Computed values

With r2SCAN+rVV10, we obtain for RbLiSnSb2 (space group I-4m2, no. 119) a permittivity at 633 nm (ε1) of 12 and a permittivity at 633 nm (ε2) of 4.2.

Calculations on Sr2BiAlO6 (space group I4/m, no. 87) with r²SCAN yield a field gradient Vzz (Sr) of -4.45 ×10²¹ V/m², a field gradient's asymmetry (Sr) of 0.00, a quadrupole coupling size (Sr) of 32.8 MHz, a highest NQR line (Sr) of 5.47 MHz, a field gradient Vzz (Bi) of 1.94 ×10²¹ V/m² and a field gradient's asymmetry (Bi) of 0.00.